DFT results

With PBE0-D3(BJ), we obtain for the gas-phase reaction GaMe2(OtBu) → GaMe2(OH) + Me2C=CH2 a size of the imaginary frequency along the reaction coordinate at the transition state of 1821 cm⁻¹, a d(C-H) of the breaking bond in the transition state of 1.366 Å, a d(O-C) of the breaking bond in the transition state of 1.941 Å and a r‡(O···H), forming of 1.260 Å.
With r²SCAN+rVV10, we obtain for the reaction [C6H5N]H* + MoO2Br2 → [C6H5N]MoO2Br* + HBr at a full inhibitor layer of aniline (bound by aniline → C6H6N* + ½ H2; 2.6 per nm²) on Mo(110) (clean surface) (simulation cell cross-section 1.54 nm²) a partial charge of the reacting N atom at the transition state from Bader analysis of -1.32 e, a partial charge of the reacting H atom at the transition state from Bader analysis of 0.28 e, a partial charge of the reacting Mo atom at the transition state from Bader analysis of 2.41 e and a partial charge of the reacting Br atom at the transition state from Bader analysis of -0.39 e.
Calculations on gaseous RuBr2(CO)⁺ (quartet, cation of: dibromo(carbonyl)ruthenium) with ωB97M-V//ωB97X-D3(BJ) (remark: a ground state's spin is unsure) yield a relative electronic energy of the doublet state (quartet = 0) of 0.05 eV.
Calculations on the reaction HfCl4 → HfCl3* + Cl* at a full inhibitor layer of CF3COOH (bound by CF3COOH → C2OF3* + O* + ½ H2; 3.4 per nm²), less one molecule per cell, on W(110) (clean surface) (simulation cell cross-section 1.48 nm²) with r²SCAN+rVV10 (remark: an unconfirmed saddle) yield a partial charge of the reacting Hf atom at the transition state from Bader analysis of 2.43 e and a partial charge of the reacting Cl atom at the transition state from Bader analysis of -0.59 e.
Calculations on the reaction HfCl4 → HfCl3* + Cl* at a full inhibitor layer of butanal (bound by butanal → C4H7O* + ½ H2; 3.8 per nm²), less one molecule per cell, on Ru(0001) (clean surface) (1.57 nm² supercell, gas pressure 10 Pa) with transition-state theory on optB88-vdW//r²SCAN+rVV10 (remark: not checked against measurements; from a constrained structure, not a true saddle; the inhibitors move aside, over an unknown barrier; with estimated vibrations) yield an Arrhenius activation energy of the reaction from the adsorbed state at 250 °C of 0.21 eV, a log10 of the rate constant from the adsorbed state in s⁻¹ at 250 °C of 11.1, a log10 of the back-reaction rate constant in s⁻¹ at 250 °C of 6.8 and a log10 of the forward turnover frequency in s⁻¹ at 250 °C, neglecting the reverse reaction of 4.1.
With LAK on r²SCAN geometries, we obtain for a Zn atom (neighbours O at 1.90, 2.04 and 2.20 Å; nearest metal Zn at 2.71 Å; 1.8 Å from the defect) with the most spin in its sphere at an O vacancy (charge +1; the missing O was bonded to 4 Zn; nearest metals Zn at 1.8 Å, Zn at 2.1 Å, Zn at 2.3 Å, Zn at 2.6 Å and Zn at 3.6 Å) in amorphous indium-zinc oxide (1:5 In:Zn) (remark: a learned potential made the glass; it may ionize in a larger cell; this form is never the stable one in HSE06) an integrated s spin density within the atom's PAW sphere of 0.061 electrons, a p-orbital spin population in the atom's PAW sphere of 0.048 electrons and a local d spin magnetization in the PAW sphere of -0.002 electrons.
With DFT (r2SCAN), we obtain for cobalt segregated at the Cu(111)∥N-terminated wz-AlN(000-1) coincidence interface (one solute atom per 0.72 nm², with AlN strained -2.2% and -2.2% to fit a 13:9 surface-cell match at 13.9° rotation) (remark: not checked against measurements; an idealized interface, with no sites tried inside the AlN; the fracture surfaces are metastable; the conductor would break within itself first; includes a transfer of charge that parted faces wouldn't have) a surface segregation energy, substitutional solute in bulk Cu to the AlN fracture surface, negative if bound of -1.63 eV.
With DFT (LDA), we obtain for Ce-substituted Pbca HfO2 (antipolar orthorhombic), Ce/(all cations) = 6.25% (film constrained in plane to the (111) net of the polar phase, biaxially strained by +2%, own lowest-energy orientation, alloy modeled by one Hf30Ce2O64 SQS) (remark: not checked against measurements) a short lattice constant of the pseudocubic cell of 5.037 Å, a length of the middle pseudocubic axis of 5.062 Å and a longest edge of the pseudocubic cell of 5.233 Å.
Calculations on gaseous VMe⁺ (quartet, cation of: methylvanadium) with ωB97X-D3(BJ) (remark: a structure keeps a stray imaginary mode) yield a V–C distance of 2.033 Å.
With HSE06 ΔSCF on r²SCAN+rVV10 geometries, we obtain for a C atom (in C2H6N; bonded to 3 H and N; one of 2 alike) of the adsorbed product of the step Hf(NMe2)4 → Hf(NMe2)3* + NMe2* on clean (-111) face of ZrO2 in the monoclinic phase (surface coverage 0.75 nm⁻²) (remark: its lab check passed, but had no case like this; the product may have lower forms) an E_B(C 1s) (adsorbate-free surface E_vac = 0, calibrated to one experimental line) of 289.77 eV.
Calculations on an O atom (bonded to 1 Ga and 3 Zn; 3.64 Å from the defect) at an O vacancy (charge +2; the missing O was bonded to 2 In and 1 Ga; nearest metals In at 2.3 Å, In at 2.4 Å, Ga at 2.6 Å, Zn at 3.4 Å and Ga at 3.5 Å) in amorphous In-Ga-Zn oxide (In:Ga:Zn = 3:1:2) with HSE06 on r²SCAN geometries (remark: such values missed their lab check; a learned potential made the glass) yield a NQCC C_Q for ¹⁷O of 0.76 MHz.
Calculations on the etch step (*O)3SiH + H2O(g) → (*O)3Si(OH) + H2(g) (H2O replacing H) on α-cristobalite SiO2(101) slab terminated by 4.9 single Si–OH groups per nm² of surface (supercell cross-section 1.63 nm²) with r²SCAN+rVV10 yield a ZPE correction to E_a (adsorbed state → TS) of -0.13 eV, a ΔZPE (separated reactants → TS) of -0.02 eV, a ZPE correction to the reactant adsorption energy of 0.1 eV and a zero-point energy correction to the reaction energy from separated reactants to separated products of -0.15 eV.
With HSE06//r²SCAN+rVV10, we obtain for a rearranged hydroxyl-terminated (OH) hexagonal La2O3(0001) slab after HF adsorption at 5.0 molecules nm⁻² (1.20 nm^2 surface supercell) (remark: a rebuilt layer, which a real surface needn't reach) a ΔV_vac relative to the unmodified surface, referenced to the bulk-like potential in the slab interior of 0.75 eV.
With PBE0-D3(BJ)//ωB97X-D3(BJ), we obtain for the gas-phase electron-impact dissociative ionization e + NiO(OH) → Ni(OH)⁺ + O + 2e (remark: not checked against measurements) a thermochemical threshold at 0 K of 12.15 eV.
With r²SCAN+rVV10, we obtain for t-phase ZrO2 (P42/nmc) with 6.25% Er (cation-site basis) and 1.56% compensating O vacancies (O-site basis) (fully relaxed, single Zr30Er2O63 SQS) a Born effective charge Z* of Er (average) of 3.99 e, a Born effective charge Z* of Zr (average) of 5.43 e and a Born effective charge Z* of O (average) of -2.71 e.
With hybrid DFT (HSE06), we obtain for a complex of the nitrogen vacancy and titanium substituting for silicon in beta-silicon nitride (charge 0, spin 1/2, on the N site with 3 Si at a mean 1.73 Å, about Cs symmetry, nucleus: N with 3 Si at 1.76 to 1.77 Å and 1 Ti at 2.75 Å, 2.75 Å from the atom with the most spin) a p-orbital spin population in the atom's PAW sphere of 0.026 electrons.
With r²SCAN+rVV10, we obtain for an N atom (in C6H18N3Sn; bonded to 2 C and Sn) of reacted Sn(NMe2)4 (split into C6H18N3Sn (on Co and Si) and C2H6N (on Si)) on CoSi2(111) (bare, Si-Co-Si termination) (surface coverage 0.91 nm⁻²) (remark: other products may be lower) a shortest N–C bond of 1.44 Å, a largest bonded N–C distance of 1.45 Å, a r(N-Sn) of 2.04 Å and a height z (z = 0 at the top heavy atom of the adsorbate-free surface) of 3.7 Å.
Calculations on the reaction GeH2(g) + H* → GeH3* (insertion in a surface bond) at a surface Si atom at a step's edge on H-covered Si(001)-2×1 with unrebonded SB steps (4.73 nm² cell) with transition-state theory on ωB97M-V//r²SCAN+rVV10 (remark: not checked against measurements) yield a log10[k(800 °C)/s⁻¹], starting from the adsorbed state of 10.8 and a log10[k(1000 °C)/s⁻¹], starting from the adsorbed state of 11.1.
With DFT (r2SCAN), we obtain for a Ga atom (bonded to 5 O; 2.91 Å from the defect) at interstitial H (charge +1; as a hydroxyl; nearest metals In at 2.6 Å, In at 2.7 Å, In at 2.8 Å, Ga at 2.9 Å and In at 3.5 Å) in amorphous indium-gallium oxide (3:1 In:Ga) (remark: such values missed their lab check; a learned potential made the glass) a C_Q(⁷¹Ga) of -17.3 MHz and an asymmetry parameter η of the electric field gradient tensor of 0.41.
Calculations on a two-atom system of uncharged S and Os in free space (lowest electronic state found, head-on collision, vs. center-of-mass energy) with scalar-relativistic CCSD(T) (remark: not checked against measurements) yield a minimum approach distance at an energy of 300 eV of 0.821 Å, a minimum approach distance at an energy of 1000 eV of 0.586 Å and a minimum approach distance at an energy of 3000 eV of 0.414 Å.
With PBEsol on r²SCAN geometries, we obtain for Ru-site Ge in amorphous Ru50Ta50 (arithmetic mean over sites) (remark: not checked against measurements; a learned potential made the glass; only 1 site gave a value; sites were chosen for an easy hop of the host's atom) an E_b(solute–V_Ru), neighbouring pair, positive for attraction of 0.23 eV and an energy barrier for hopping into an adjacent Ru vacancy of 0.94 eV.
With DFT-PBEsol, we obtain for weberite-type Ag2O7Te2 (r²SCAN geometry, a < c < b setting) (remark: it has a gap, or nearly one, in some functional, so may be no metal) a ρ₀λ product along a (constant mean free path approximation) of 140 ×10⁻¹⁶ Ω m², a resistivity–mean free path product for transport along b, constant-λ approximation of 101 ×10⁻¹⁶ Ω m², a c-axis ρ₀λ figure of merit in the constant-mean-free-path approximation of 164 ×10⁻¹⁶ Ω m² and a ρ·λ (constant-MFP model, with ρ taken as 3/Tr σ) of 130 ×10⁻¹⁶ Ω m².
With r²SCAN ΔSCF on HSE06 geometries, we obtain for a Si atom (bonded to 2 O at 1.65 Å and 2 Si at 2.31 to 2.37 Å; 0.6 Å into the amorphous SiO2 from the interface) in a stack of Si(001)–SiO2 interface model 3 (remark: atoms' shifts narrowly missed their lab check; one small model of the interface; the frozen core made Si's shifts 12% too large in test molecules; includes this model's interface dipole) a Si 2p BE shift (reference: mean Si⁰ peak position inside the Si layer) of 1.85 eV.
With ωB97M-V//ωB97X-D3(BJ), we obtain for the gas-phase dissociative electron attachment e⁻ + MeCN → CH2CN + H⁻ (parent molecule: acetonitrile) (remark: not checked against measurements) a thermochemical threshold at 0 K of 3.31 eV.